DFT results

[GFN1-xTB (tight binding)] ordered Sn₀.₀₆₂₅Si₀.₄₃₇₅Ge₀.₅ (space group P4̄m2): Debye temperature from elastic wave velocities = 348.5 K
[DFT-PBE] ZnGeAs₂ (space group P4̄m2): Debye temperature from elastic wave velocities = 296.2 K [experiment: ZnGeAs2 (I-42d): Debye temperature 263 K (from elastic constants)]
[RPBE] ZnTe (space group R3m): Debye temperature from elastic wave velocities = 200.2 K [experiment: ZnTe (zincblende, F-43m): Debye temperature 223 K (from elastic constants, low-temperature limit)]
[SevenNet-0 (machine-learned potential)] ordered Sn₁.₅Si₁.₅N₄ (space group C2): Debye temperature from elastic wave velocities = 504.8 K
[DFT-PBEsol] wurtzite CdSe (space group P63mc): Debye temperature from elastic wave velocities = 178.8 K [experiment: Debye temperature 180 K]
[DFT-PBEsol] Sc3AlN4 (space group C2/m): Debye temperature from elastic wave velocities = 907.9 K
[DFT-PBEsol] BaSrZr₂O₆ (space group Pmm2): Debye temperature from elastic wave velocities = 513.1 K
[DFT-PBEsol] Mg₂CdZnSe₄ (space group C2/m): Debye temperature from elastic wave velocities = 309.1 K
[PET-MAD-S 1.6 (machine-learned potential)] In₂Al₂As₃P (space group Pm): Debye temperature from elastic wave velocities = 313.0 K
[DFT (LDA)] YSi₂TaO₈ (space group I4̄m2): Debye temperature from elastic wave velocities = 633.8 K
[AM05] Mg₂SnSiO₆ (space group Cm): Debye temperature from elastic wave velocities = 463.3 K
[DFT-r2SCAN] PdSe (space group P42/mmc): Debye temperature from elastic wave velocities = 169.1 K